Calculated properties

crystal & space group & system & theory & remark & result \\
\hline
Ta5N6 & P6_3/mcm, No. 193 & Ru_Ta, lowest-energy inequivalent site & optB86b-vdW on r2SCAN geometries & not checked against measurements & Ru impurity formation energy, referenced to bulk Ru and bulk Ta 2.84 eV \\
NiSi & Pnma & interstitial Nb & RPBE on r2SCAN geometries & not checked against measurements; it pushes an atom of Ni off its site & E_sol(Nb) vs. bulk Nb 2.18 eV \\
a 3-atom Bi cluster on bare TaC(100) & - & lowest heaped or upright form & r2SCAN+rVV10 & - & min. d(Bi–Bi), intracluster 2.90 angstrom; nearest-neighbour distance to surface C 2.90 angstrom; net Bader charge of the cluster -0.40 e; net Hirshfeld spin moment of the cluster 0.8 μB; metal–support adhesion energy of the whole cluster, with the free cluster held in its adsorbed shape (positive if bound) 2.45 eV \\
Mo(110) with no preadsorbed species & - & band of the symmetric stretch of H bonded to Mo and Si (mixed with the antisymmetric stretch of H bonded to Mo and Si; 2 modes per cell) at the reacting site before the step SiH2Cl* → SiH2* + Cl* (earlier: SiH2Cl2 dissociates at its bond to Cl), cell area 1.1 nm² & r2SCAN+rVV10 & such values missed their lab check in r2SCAN+rVV10 & harmonic vibrational frequency of the band's lowest mode 1512 cm⁻¹; maximum harmonic wavenumber among the band's modes 1544 cm⁻¹ \\
clean monoclinic HfO2(001) surface & - & Si atom (in F3Si; bonded to 3 F, and to O of the surface) of reacted SiF4 (split into F3Si (on Hf and O) and F (on Hf)), surface coverage 0.95 nm⁻² & HSE06 ΔSCF on r2SCAN+rVV10 geometries & its lab check passed, but had no case like this; the surface is metastable, as it has a lower form; other products may be lower & Si 2p3/2 binding energy (referenced to the vacuum level of the adsorbate-free surface, calibrated to one measured line) 110.45 eV \\
Ru(0001) slab, initially bare, with I surface coverage of 4.0 atoms per square nanometre & - & 0.76 nm² surface cell & r2SCAN+rVV10 & - & total number of ruptured back bonds in the cell 0 \\
adlayer of Cp on Al-terminated Ni2Al3(10-11) & - & surface cell area 1.21 nm² & rev-vdW-DF2 & a forced packing, past saturation & surface work function at 5.8 adsorbates/nm² 4.12 eV; average QTAIM (Bader) charge per adsorbate at 5.8 nm⁻² -0.74 e \\
gaseous CClBrI2 & - & name: bromochlorodiiodomethane & binary-encounter-Bethe (BEB) theory on G0W0 levels//ωB97X-D3(BJ) & not checked against measurements & total electron-impact ionization cross section at 10 eV 0.118 Å²; total electron-impact ionization cross section at 12 eV 1.78 Å²; total electron-impact ionization cross section at 15 eV 5.24 Å²; total electron-impact ionization cross section at 20 eV 10.4 Å²; total electron-impact ionization cross section at 30 eV 16.4 Å²; total electron-impact ionization cross section at 50 eV 20.2 Å² \\
alpha-Al2O3 & R-3c, No. 167 & (C_O–Ga_Al) defect complex, most stable geometry for each charge state & DD-r2SCAN & the supercell may bias an open shell's anisotropy; not checked against measurements & lowest principal value of the force dipole tensor at defect charge q = -1, Fermi level at the top of the valence band (positive when it dilates the crystal) 7.8 eV; middle eigenvalue of the elastic dipole tensor, charge state -1, E_F at the valence band maximum (positive for lattice expansion) 19.8 eV; largest elastic dipole eigenvalue at charge -1, Fermi energy at the valence-band maximum (positive if the lattice expands) 21.9 eV \\
beta-Ga2O3 & C2/m, No. 12 & (Ge_Ga–N_O) defect complex, most stable geometry for each charge state & r2SCAN & not checked against measurements & Ω_rel at q = 0 1.1 Å3; slope of the defect formation energy versus biaxial strain in the (001) plane (tensile positive) for charge state 0 -27 meV/%; formation energy change per unit tensile strain under [100] uniaxial stress, defect charge 0 -25 meV/% \\
V_O–F complex near the a-Al2O3/β-Ga2O3(-201) interface & - & β-Ga2O3, 3.3 Å from interface 1 & r2SCAN & one site in one model; not checked against measurements & detachment energy of fluorine as a free atom, with the charge state staying at +1 6.53 eV; binding energy (positive if bound) relative to a free F atom (Fermi level at the VBM of β-Ga2O3) 4.25 eV; binding energy (positive if bound) relative to a free F atom (Fermi level at mid-gap of β-Ga2O3) 5.76 eV; binding energy (positive if bound) relative to a free F atom (Fermi level at the CBM of β-Ga2O3) 5.49 eV \\
diamond-cubic Ge & Fd-3m, No. 227 & (In_Ge–P_Ge) defect complex, at the measured lattice, charge 0, C3v symmetry, atom: the defect's P, with 3 Ge and 1 In as neighbours & r2SCAN & - & on-site IFC along the stiffest principal axis (rest of the lattice fixed) 11.3 eV/Å²; on-site force constant along the intermediate principal axis (all other atoms fixed) 11.3 eV/Å²; smallest eigenvalue of the on-site force-constant matrix with all other atoms held fixed 11.2 eV/Å² \\
thermal ALD of CoSi2 on Co/Si-terminated CoSi2(110) using Co(CO)3(NO) and then SiH3N(CH3)2 & - & doses: 10 Pa for 2 s then 100 Pa for 10 s, with 5 s purges & a mean-field microkinetic model on RPBE//rev-vdW-DF2 (worse than guessing on published processes) & this model missed its lab check; the model has no sink for the precursor's carbon, so any that stays limits growth; saturation is unsure, as dense layers rebuild the surface; no growth of CoSi2, with solid Si3N4 favoured; that may be false, as this functional puts deposition too far uphill; not yet steady & net Co deposition per ALD cycle at 400 °C 0.019 atoms/nm²; net Si deposition per ALD cycle at 400 °C 0.045 atoms/nm² \\
an O vacancy with added NH near the interface of orthorhombic Hf0.5Zr0.5O2(100) on amorphous Al2O3 & - & 0.7 Å into the amorphous Al2O3 from interface 1 & r2SCAN & one site in one model; not checked against measurements & NH binding energy (positive = bound) vs. the free radical, charge state +1 before and after 3.73 eV; NH binding energy (positive = bound) vs. the free radical, charge state 0 before and after 6.43 eV; binding energy (positive if bound) relative to a free NH radical (Fermi level at the CBM of orthorhombic Hf0.5Zr0.5O2) 6.43 eV \\
SnF4(001) surface & - & ligand transfer F* + Ga(CH3)3 → CH3* + GaF(CH3)2, which hands CH3 to a top Sn atom (originally bonded to 6 F), 1.65 nm² surface cell & transition-state theory on HSE06-D3(BJ)//r2SCAN+rVV10 & r2SCAN+rVV10 missed its lab check on barriers & log10 of the reaction rate per free site (s⁻¹) from the gas at 1 Torr and 150 °C -3.1; log10 of the reaction rate per free site (s⁻¹) from the gas at 1 Torr and 250 °C -2.7; log10 of the reaction rate per free site (s⁻¹) from the gas at 1 Torr and 350 °C -2.4 \\
amorphous indium gallium zinc oxide with an atomic ratio of In:Ga:Zn = 3:1:1 & - & In atom (bonded to 6 O; 2.69 Å from the defect) at interstitial H (charge -1; as a hydroxyl; nearest metals Zn at 2.3 Å, In at 2.5 Å, Zn at 2.5 Å, In at 2.7 Å and In at 3.0 Å) & r2SCAN & not checked against measurements; a learned potential made the glass; metals trap two of the electrons, and in HSE06 such forms are almost never as stable as charge +1; without the cell's charged background, about 0.2 eV higher per unit of positive charge; with the core hole its sign may differ & initial-state contribution to the In 1s binding energy shift from the average over In atoms in the defect-free film -0.56 eV; In 1s binding energy shift in the initial-state approximation, relative to the same atom without the defect -0.34 eV \\
Si2CN4 & Aea2 & Er on C's site & r2SCAN with HSE06 band edges & the host's gap may be too narrow; the carriers may be the host's own; this method missed its lab check; 4f levels left out & (0/-) charge transition level above the VBM 2.83 eV; (0/-) charge transition level below the CBM 2.94 eV \\
the reaction HfHNF* → HfNF* + H* on Hf/N-terminated HfN(100) & - & - & RPBE//rev-vdW-DF2 & this method puts whole depositions too far uphill & energy change of the surface reaction, each species adsorbed on its own 0.48 eV \\
gaseous GaHI & - & name: hydridoiodogallium & binary-encounter-Bethe (BEB) theory on G0W0 levels//ωB97X-D3(BJ) & not checked against measurements & ⟨σ_ion v⟩ for Maxwellian electrons at kT_e = 2 eV 6.6e-16 m³/s; ⟨σ_ion v⟩ for Maxwellian electrons at kT_e = 3 eV 4.3e-15 m³/s; ⟨σ_ion v⟩ for Maxwellian electrons at kT_e = 5 eV 2.2e-14 m³/s; ⟨σ_ion v⟩ for Maxwellian electrons at kT_e = 10 eV 9e-14 m³/s \\
α-cristobalite SiO2(101) with 4.9 single silanols per nm² & - & band of the O-H stretch of OH bonded to Ru (one mode per cell) at the reacting site after the step O-Ru(C5H5)* + H2O + H2O → O-Ru(OH)* + CpH + H2O (earlier: RuCp2 binds at O-H and loses Cp as CpH), 1.6 nm² cell & r2SCAN+rVV10 & such values missed their lab check in r2SCAN+rVV10; the product may have lower forms & harmonic frequency 3818 cm⁻¹; anharmonic vibrational frequency in the Morse approximation 3629 cm⁻¹; ν̃_harm with H replaced by ²H 2780 cm⁻¹ \\
chlorine-terminated Ge(001)-2×1 surface & - & neutral Se atom on Ge's site, 1.28 nm² surface cell & RPBE//r2SCAN+rVV10 & r2SCAN+rVV10 missed its lab check; includes a rearrangement of the surface & segregation energy from the ninth to the third atomic layer (under a dimer row), negative if favourable -0.65 eV \\
substitutional Nb on the W site in amorphous Ta40W35Si25 & - & mean of the per-site values & r2SCAN & not checked against measurements; a learned potential made the glass; only 2 sites gave a value & energy of substitution with Nb and W chemical potentials taken from the bulk elements -0.38 eV \\
amorphous Ga-Zn-O with Ga:Zn = 1:5 & - & Zn atom (bonded to 4 O at 1.93 to 2.00 Å), no defects, quench #7 & HSE06 on r2SCAN geometries & such values missed their lab check; a learned potential made the glass & nuclear quadrupole coupling constant C_Q of ⁶⁷Zn 21.5 MHz \\
Si-H bond oxidation by HO2⁻ in water (Si cluster model Si(SiH3)3-H) & - & 1 M etchant solution, multistep oxidation mechanism, no additional H₂O modeled explicitly & DLPNO-CCSD(T)/CBS//B3LYP-D4 plus ωB97M-V/SMD solvation & this method missed its lab check; the change with temperature is unreliable; B3LYP-D4 and ωB97M-V disagree, so the saddle may be misplaced; with so few waters the barrier may be far off & log10 of the pseudo-first-order Eyring rate constant per bond in s⁻¹ at 80 °C and 1 mol/L etchant 4.8 \\
the gas-phase ligand exchange IrH3F3 + SiH4 → IrH4F2 + SiH3F & - & - & PW6B95-D3(BJ)//ωB97X-D3(BJ) & not checked against measurements; DFT didn't confirm the whole path; a species has a lower, rearranged form; strong spin-orbit coupling is left out; a species is a high-lying quartet, not what would really form & transition-state enthalpy (298 K, quartet, step 1 of 2) relative to infinitely separated reactants -47.4 kJ mol⁻¹ \\
ordered Hf0.5Zr0.5O2 & Pc, No. 7 & (C_O–Y_Hf) defect complex, polar orthorhombic phase, Hf and Zr in alternate (001) planes, charge 0, spin 1/2, on the O site with 2 Hf and 2 Zr at a mean 2.19 Å, about C1 symmetry, nucleus: Zr with 7 O at 1.99 to 2.28 Å, 4.54 Å from the atom with the most spin & DD-PBE0 on HSE06 geometries & this charge is never the stable one & site spin magnetisation (Voronoi-cell integration) 0.005 electrons \\
bond-breaking attack by aqueous HF, with H3O⁺ present, on the Sn–O bond of the Sn-silicate model cluster Sn(OH)3–OSi(OH)3 & - & 3 extra explicit H2O, [preassociated etchant] = 1 M, via initial coordination of the entering group to the metal & ωB97M-V/SMD//B3LYP-D4 & this method missed its lab check; the change with temperature is unreliable; the metal has fewer neighbors than in many solids, so may react far more easily than its film; the metal may hold too few waters; ωB97M-V's barriers on metals are below measured ones; forms with a further bridge, which can be much lower, were left out & Δ‡G at 80 °C (greatest increase from the reactants or any preceding local minimum) 62.5 kJ mol⁻¹; log10 k (Eyring, per bond, k in s⁻¹, 80 °C, 1 M preassociated etchant) 3.6 \\
wurtzite Zn0.67Mg0.33O alloyed with Ca at 4.17% of the cation sites & - & σ = 0, Zn30Mg16Ca2O48 SQS (one configuration), lowest path found for P reversal of 48 f.u., no constraint on the path & r2SCAN+rVV10 & not checked against measurements; its saddle is one of uniform reversal & ΔE_sw (switching barrier) 45.0 meV per formula unit \\
galena (PbS) & Fm-3m & I on S's site, in the growth that favours it most, with chemical potentials relative to the elements of -1.1 eV for I and -1.34 eV for S & r2SCAN+rVV10 with HSE06 band edges & not checked against measurements & formation energy (charge +1, Fermi level at VBM) 0.00 eV; midgap formation energy 0.40 eV \\
cyclo[CH(CH3)CH2CH2CH2CH2] adsorbed on Al-terminated D023-ZrAl3(110) & - & - & rev-vdW-DF2 & - & ΔZPVE on adsorption -0.02 eV; total net Bader charge summed over the adsorbate atoms -0.10 e; change in work function due to adsorption of one adsorbate per 1.47 nm² -0.17 eV; largest harmonic frequency of the adsorbed species 2992 cm⁻¹ \\
Si vacancy near the interface of nitrided SiO2 on Si(110) & - & d = 8.4 Å into Si from interface 1, 4 bonded Si neighbours & HSE06 & one site in one model; one charge is only metastable; this method missed its lab check & trap energy E_T − E_V for the +2/+1 transition, referenced to the Si valence band -0.08 eV; thermodynamic transition level (+2/+1), energy below the conduction band minimum of Si 1.20 eV; (+2/+1) charge transition level above the VBM of amorphous SiO2 3.40 eV; E_c − E(+2/+1), amorphous SiO2 4.08 eV \\
HfSiO4 & I4_1/amd, No. 141 & (B_Si–Si_Hf) defect complex, charge -1, atom: O with 1 B at 1.45 Å and 2 Hf at 2.11 to 2.19 Å, 1.4 Å from the defect & r2SCAN ΔSCF & such values missed their lab check & O 1s binding energy shift with respect to the pristine bulk -0.74 eV; initial-state contribution to the O 1s core-level shift relative to the perfect crystal -0.66 eV; core-hole screening component of the oxygen 1s XPS chemical shift vs. the defect-free crystal -0.08 eV \\